With r²SCAN, we obtain for a Mo-on-Ga substitution (Mo(Ga)) in zinc-blende gallium(III) arsenide (charge -1, atom: Mo with 4 As at 2.43 to 2.44 Å, part of the defect) a net Bader charge on Mo in the ground state of 0.66 e.

With r²SCAN, we obtain for the Mg–Si complex (Mg(Ga)–Si(Ga)) in beta-gallium(III) oxide (charge 0, at a 6-fold site of Ga and a 4-fold site of Ga, C1 symmetry, local vibrational mode: the highest of 4, mainly a stretch of O-Si) (remark: its lab check passed, but had no case like this) a mode frequency (harmonic) of 931 cm⁻¹, a harmonic frequency with the defect's ²⁸Si replaced by ³⁰Si of 919 cm⁻¹ and a harmonic LVM frequency with one ¹⁶O located 1.63 Å from the defect Si replaced by ¹⁸O of 907 cm⁻¹.

With r2SCAN+rVV10, we obtain for Bi/TiC(100) (single adatom, bare surface) a nearest-neighbor C distance at the lowest-energy site of 2.46 angstrom, a vertical distance above the outermost atom of the clean surface, at the minimum-energy site of 2.07 angstrom, a net atomic charge from Bader analysis at the most stable site of 0.26 e and an abs(m_s) of the adatom from Hirshfeld partitioning, lowest-energy adsorption site of 0.00 μB.

Calculations on the reaction NH3(g) + C2H5* → NH2* + C2H6(g) (exchange with a surface group; the molecule's H atom bonds to the surface group's C atom, and the rest of the molecule stays on the surface) at a surface In atom on InN(0001) with co-adsorbed H on surrounding sites (θ(H) = 3/4, H adsorbed on a neighbouring In atom, in-plane cell area 1.30 nm²) with ωB97M-V//r2SCAN+rVV10 (remark: not checked against measurements; includes a rearrangement after desorption) yield an E_des of the gaseous product of -0.07 eV.

Calculations on AlBrI2/D0_23-ZrAl3(110) (Al-terminated) with r2SCAN+rVV10//rev-vdW-DF2 (remark: the same calculation in rev-vdW-DF2 missed its lab check on binding energies; some starts fell apart, so it may be short-lived) yield a harmonic Gibbs free energy of adsorption at 10 Pa and 200 °C of -1.29 eV, a harmonic Gibbs free energy of adsorption at 10 Pa and 300 °C of -1.02 eV and a harmonic Gibbs free energy of adsorption at 10 Pa and 400 °C of -0.75 eV.

With rev-vdW-DF2 on r2SCAN+rVV10 geometries, we obtain for one Cs atom on an ideal, vacancy-free GaSe ML membrane (freestanding) (remark: the same calculation in r2SCAN+rVV10 missed its lab check; may not be converged) an E_TS − E_free atom for penetration through the sheet of 3.03 eV.

Calculations on the reaction Hf(N(CH3)2)2(NH3)(Cp)* → Hf(N(CH3)2)2(NH2)(Cp)* + H* on Hf/N-terminated HfN(100) with rev-vdW-DF2 (remark: this method missed its lab check; the barrier may be too low, as DFT didn't follow the whole path) yield an activation barrier relative to the adsorbed reactant of 0.89 eV.

With PBEsol, we obtain for the band of the Si-O stretch of O bonded to Hf and Si (mixed with the Hf-O stretch of O bonded to Hf and Si; one mode per cell) at the reacting site before the step O-H* + O-HfCl3* → (O)2HfCl2* + HCl (earlier: HfCl4 binds at O-H and loses Cl as HCl) on (2×1)-reconstructed Si(100) surface with each dimer capped by one OH and one H and all OH on the same side of the row (simulation cell of 1.2 nm²) a mean bond distance of the stretching bonds of 1.664 angstrom.

With DD-r2SCAN, we obtain for the C–Ge complex (C(O)–Ge(Zr)) in monoclinic zirconium dioxide (most stable configuration of each charge state) (remark: not checked against measurements) a defect relaxation volume in charge state +4 at E_F = E_VBM of 3.3 Å³, a relaxation volume (charge state +4, electron reservoir at the CBM) of 4.5 Å³, a dΔE_f/dε for (001) in-plane biaxial strain (positive in tension), q = +4, ε_F = 0 at the VBM of -46 meV/% and a ∂E_form/∂ε for [100] uniaxial loading with free lateral relaxation, tensile strain positive, charge +4, Fermi energy at the VBM of 51 meV/%.

Calculations on the etch step (*Ge)GeF3 + HF(g) → *GeH + GeF4(g) (HF breaking the last Ge-Ge back bond) on slab of Ge(111) whose top-layer atoms are each capped with one H (in-plane cell area of 1.25 nm²) with transition-state theory on HSE06-D3(BJ)//r2SCAN+rVV10 with a ωB97M-V cluster correction (remark: r2SCAN+rVV10 missed its lab check on barriers) yield a log₁₀ of the barrier-crossing rate (s⁻¹ per free site) from the gas phase at 25 °C and 1 Torr of -29.5, a log₁₀ of the barrier-crossing rate (s⁻¹ per free site) from the gas phase at 250 °C and 1 Torr of -15.7, a log₁₀ of the barrier-crossing rate (s⁻¹ per free site) from the gas phase at 600 °C and 1 Torr of -8.3, a log10 of the rate constant in s⁻¹ for passage from the adsorbed state through the TS at 25 °C of -24.7, a log10 of the rate constant in s⁻¹ for passage from the adsorbed state through the TS at 250 °C of -9.0 and a log10 of the rate constant in s⁻¹ for passage from the adsorbed state through the TS at 600 °C of -0.6.

Calculations on an ordered monolayer of the amine C8H19N (R-NH2 → RNH2*, R = octyl) on clean Ni(111) single-crystal surface (5.5 molecules/nm², 2 per cell) with r2SCAN+rVV10 on rev-vdW-DF2 geometries (remark: not checked against measurements) yield a φ (uncoated substrate) of 5.02 eV.

Calculations on cyclo-CH2CH2CH2CH2CH adsorbed on Ir(100) with rev-vdW-DF2 yield a minimum bond length from adsorbed-species carbon to surface iridium of 2.12 angstrom, a longest intra-adsorbate C-C bond length of 1.54 angstrom and a maximum C-H bond length within the adsorbate of 1.16 angstrom.

Calculations on Ir on In's site in bixbyite In2O3 (Ia-3) (charge +1, spin 1/2, on the In site with 6 O at a mean 2.18 Å, about Ci symmetry, nucleus: In with 6 O at 2.11 to 2.29 Å, 3.35 Å from the atom with the most spin, mean of 2 alike) with PBEsol on HSE06 geometries (remark: the sign means little, as η is near 1) yield an e²Qq/h of ¹¹⁵In of -144 MHz.

With ωB97M-V/SMD//B3LYP-D4, we obtain for the aqueous-phase TS2 for Si-N bond dissociation of the silicon nitride cluster Si(NH2)(OH)2-N(SiH3)2 by HF accompanied by H3PO4 (3 further explicit waters, etchant at 1 mol/L, its parts already together, associative path; at this point: H transfer) a Wiberg index of the scissile Si–N bond to the leaving group of 0.56, an intrinsic atomic orbital partial charge on the central silicon atom of 1.86 e and an IAO charge on the leaving N of -1.24 e.

Calculations on an ordered monolayer of the carboxylic acid C13H23F3O2 (R-COOH → RCOO* + ½ H2, R = 12,12,12-trifluorododecyl) on clean RuAl(110) surface (3.19 molecules/nm², 2 per cell) with rev-vdW-DF2 (remark: this kind of calculation missed its lab check; r2SCAN+rVV10's magnetism here may be an artefact) yield a monolayer thickness (top atom of the uncoated surface to top atom of the molecules, excluding H) of 12.5 angstrom.

With LAK, we obtain for Mg on Hf's site in a stack of amorphous HfO2 between TiN(001) electrodes (2.4 Å from the electrode's outer plane at interface 1, at a site bonded to 1 N + 5 O, 8.6×10¹³ per cm²) (remark: one site in one model) an electron transfer to the electrode from the defect (QTAIM/Bader), number of electrons of -0.93 and a Bader partial charge of Mg of 1.76 e.

With ωB97M-V/SMD//B3LYP-D4, we obtain for the first intermediate in the aqueous cleavage of the Ge-Ge bond of Ge(OGeH3)2(GeH3)-GeH3 (a cluster model of germanium under its native oxide) by HF2⁻ (3 further explicit waters, etchant at 1 mol/L, direct path with no adduct; at this point: with the bond broken and a new group on the center) an intrinsic atomic orbital partial charge on the central germanium atom of 1.35 e, an IAO charge on the leaving Ge of -0.40 e and a Wiberg bond index of the newly formed Ge–F bond of 0.58.

Calculations on the F-decorated V_O near the interface between Al2O3 and GaN(0001) (Ga-face (0001) GaN/a-Al2O3 interface 1, 4.8 Å into the Al2O3) with r²SCAN (remark: one site in one model; a lower state of another sort isn't counted; a lower structure may be missing; not checked against measurements) yield an E_b (>0 bound) vs. interstitial F at 5.2 Å in a-Al2O3, E_F = E_VBM(GaN) of 2.68 eV and a binding energy of F referenced to interstitial F (5.2 Å into the amorphous Al2O3), Fermi energy at mid-gap of GaN, positive = bound of 2.68 eV.

With HSE06, we obtain for the C–Li complex (C(N)–Li(Al)) in wurtzite aluminum nitride (P63mc) (charge -2, spin 1/2, about C3v symmetry, nucleus: Al with 1 C at 1.89 Å and 3 N at 1.89 to 1.94 Å, 1.89 Å from the atom with the most spin, mean of 3 alike) (remark: the isotropic part lacks core polarization) a smallest-magnitude principal value of the ²⁷Al hyperfine tensor of -29.8 MHz, a ²⁷Al principal hyperfine constant A_ii (middle in magnitude) of -35.0 MHz and a principal ²⁷Al hyperfine coupling of largest magnitude of -35.3 MHz.

With r2SCAN+rVV10, we obtain for the band of the O-C stretch of CH2 bonded to C and O (mixed with the C-C stretch of CH3 bonded to C; the 3rd highest in wavenumber of 3 such; one mode per cell) at the reacting site after the step O-H* + Hf(OEt)4 → O-Hf(OEt)3* + EtOH on α-cristobalite SiO2(101) with 4.9 single silanols per nm² (1.6 nm² cell) (remark: such values missed their lab check in r2SCAN+rVV10; the product may have lower forms) a harmonic normal-mode frequency of 1075 cm⁻¹.

With G0W0@r2SCAN + r2SCAN relaxation energies, we obtain for the Cu interstitial (Cu(i)) in rutile germania (remark: a lower state may be missing; less sure for a partly filled d or f shell; an unsure finite-size correction; the host's gap may be too narrow; a doubtful quasiparticle; not converged with the cell's size; not checked against measurements) an ε(3+/2+) − E_v of 0.27 eV.

With TASK on r2SCAN geometries, we obtain for the F-43m AlAs host with selenium incorporated at 3.12% of the arsenic lattice positions (6.8×10²⁰ cm⁻³) (neutral dopants in a periodic supercell, undoped r2SCAN lattice parameters, without SOC) (remark: not checked against measurements) a number of conduction electrons per impurity atom of 1.

Calculations on an N vacancy (charge +1; 0.8 Å into the Al0.25Ga0.75N from the interface at the N face (000-1) of Al0.25Ga0.75N; nearest its centre are Si at 1.7 Å, Ga at 1.9 Å and Ga at 2.0 Å) in a stack of Al0.25Ga0.75N capped with Si3N4 on its polar surfaces with PBEsol on HSE06 geometries (remark: atoms' shifts narrowly missed their lab check; one small model of the interface) yield a defect-induced initial-state ΔE_B(Si 2p) for one atom at a distance of 1.7 Å from the defect center of 0.72 eV, a defect-induced initial-state ΔE_B(Ga 2p) for one atom at a distance of 1.9 Å from the defect center of 0.83 eV, a defect-induced initial-state ΔE_B(Ga 2p) for one atom at a distance of 2.0 Å from the defect center of 0.91 eV, a defect-induced initial-state ΔE_B(Ga 2p) for one atom at a distance of 2.3 Å from the defect center of 1.01 eV, a defect-induced initial-state ΔE_B(N 1s) for one atom at a distance of 2.7 Å from the defect center of 0.52 eV and a defect-induced initial-state ΔE_B(N 1s) for one atom at a distance of 2.8 Å from the defect center of 0.49 eV.

With harmonic transition-state theory on RPBE//rev-vdW-DF2, we obtain for the reaction AlCl3* → AlCl2* + Cl* on Al/Ni-terminated NiAl(110) precovered with 1.2 iPr-amd per nm² (1.64 nm² cell, iPr-amd: N,N'-diisopropylacetamidinate) (remark: the barrier may be too high, as the path starts above the reactants' lowest state; may be too fast, as any rise to the separated fragments isn't counted) a decadic logarithm of the reactive sticking coefficient at 300 °C in the absence of blocking by the layer of -8.6.

With PBE0-D3(BJ)/SMD//B3LYP-D4, we obtain for aqueous-phase rupture of the Si–Ge linkage in SiH2(OH)-GeH3, a cluster mimicking SiGe, by OH⁻ in the presence of N(CH3)4⁺ (reactants plus 3 explicit H2O, preformed etchant complex conc. 1 M, associative mechanism) (remark: this method missed its lab check) a Gibbs energy ΔG of the post-reactive complex relative to the reactants at infinite separation (25 °C) of -86.2 kJ mol⁻¹.

Calculations on Mg-doped tetragonal (P42/nmc) ZrO2 with Mg on 6.25% of cation sites and compensating vacancies on 3.12% of O sites (lattice-matched to the polar phase's (001) plane under 0% biaxial strain, own minimum-energy orientation, cation disorder from a single Zr30Mg2O62 SQS) with r2SCAN+rVV10 (remark: this method missed its lab check; the polar phase is strongly distorted) yield an energy difference from the polar Pca2_1 film, E − E_film(Pca2_1) of -7.7 meV per formula unit.

With PBEsol on HSE06 geometries, we obtain for the W–vacancy complex (W(Hf)–V(O)) in ordered Hf0.5Zr0.5O2 (Pc) (polar orthorhombic phase, Hf and Zr in alternate (001) planes, charge +1, spin 1/2, on the O site with 2 Hf and 2 Zr at a mean 2.19 Å, about C1 symmetry, nucleus: O with 1 W at 2.14 Å, 2 Zr at 2.16 to 2.23 Å, 1 Hf at 2.17 Å and 1 O at 2.45 Å, 2.14 Å from the atom with the most spin) an a_iso(¹⁷O) of 1.66 MHz, an A_dip(¹⁷O) (A∥ = A_iso + 2A_dip) of -3.27 MHz, a ¹⁷O NQCC of -3.10 MHz and a spin-up minus spin-down electron count in the atom's Voronoi cell of 0.036 electrons.

Calculations on an O-vacancy defect near the Hf0.5Zr0.5O2(100) (orthorhombic)/Al2O3 (amorphous) interface (z = 2.9 Å into a-Al2O3 (z = 0 at interface 2), bonding neighbors: 3 Al) with HSE06 (remark: one site in one model; a metastable level; this method missed its lab check; includes rebonding) yield a vertical charge transition level (0 → +1, at the charge-0 geometry) above the valence band edge of orthorhombic Hf0.5Zr0.5O2 of 2.43 eV, a Franck-Condon relaxation energy in charge state +1 after the vertical transition from 0 of 1.47 eV and a mass-weighted structural difference between the equilibrium geometries in charge states +1 and 0 of 11.4 amu^½ Å.

Calculations on the fourth transition state in the aqueous cleavage of the Si-N bond of Si(NH2)3-N(SiH3)2 (a cluster model of silicon nitride) by water (helped by H3PO4) (3 further explicit waters, etchant at 1 mol/L, associative path; at this point: Si-O forms) with ωB97M-V/SMD//B3LYP-D4 yield a Wiberg index of the scissile Si–N bond to the leaving group of 0.76, an intrinsic atomic orbital partial charge on the central silicon atom of 1.75 e, an IAO charge on the leaving N of -1.33 e and a Wiberg index of the developing Si···O bond of 0.07.

With r²SCAN, we obtain for a Ca substitutional (Ca(W)) in tungsten (Im-3m) (remark: not checked against measurements) a heat of solution of Ca from bulk calcium of 3.56 eV.

Calculations on an O atom (bonded to 2 In and 2 Zn; 3.10 Å from the defect) at an O vacancy (charge +2; the missing O was bonded to 1 In and 3 Zn; nearest metals Zn at 1.9 Å, Zn at 2.3 Å, Zn at 2.4 Å, In at 2.5 Å and In at 3.3 Å) in In-Zn-O in the amorphous phase (In:Zn at. ratio 2:1) with HSE06 on r2SCAN geometries (remark: such values missed their lab check; a learned potential made the glass) yield an electric quadrupole coupling constant C_Q of the O-17 nucleus of 1.60 MHz.

With r²SCAN, we obtain for the F-43m AlAs host with sulfur incorporated at 3.12% of the arsenic lattice positions (6.8×10²⁰ cm⁻³) (neutral dopants in a periodic supercell, undoped r2SCAN lattice parameters, without SOC) (remark: the same calculation in HSE06 missed its lab check) a m*_e,opt of the undoped host in the RBA at matched carrier density of 0.409 m₀ and an unscreened free-carrier plasma energy from rigid filling of the undoped host's conduction bands to the same electron concentration of 1.52 eV.